Simulation summary

PBE predicts that Al3 Ga1 O8 Zn2 (Cm) (-1.5% biaxial strain in the (001) plane) has a theoretical E$_{gap}$ of 2.3 eV.
r²SCAN+rVV10 gives Al3 As1 P2 (Cm) a theoretical E$_{gap}$ of 1.7 eV.
r2SCAN gives NiAs-type MoN (P63/mmc) (+1% biaxial strain in the (0001) plane, other dimensions held) a theoretical E$_{gap}$ of 0.0 eV. Experiment gives unstrained MoN (phase not stated) a band gap of 0 eV (a metal, no gap).
PBE+U predicts that Mn1 S1 Se1 Zn1 (P3m1) has a theoretical E$_{gap}$ of 0.8 eV.